{"formula": "half-Heusler CoMnSb", "xc": "r2SCAN", "formation energy per atom [eV atom⁻¹]": -0.14}
{"formula": "tetragonal VPr2SbO8", "sg": "I-4m2", "xc": "r2SCAN", "formation energy per atom [eV atom⁻¹]": -2.81}
{"formula": "tetragonal Ni5SiP", "sg": "P4/mmm", "xc": "r2SCAN", "formation energy per atom [eV atom⁻¹]": -0.50}
{"formula": "monoclinic Al2Si2O7", "sg": "C2/c", "experiment": "Al2Si2O7 (metakaolinite): formation enthalpy -3.125 eV/atom (298 K)", "xc": "r2SCAN0", "formation energy per atom [eV atom⁻¹]": -3.22}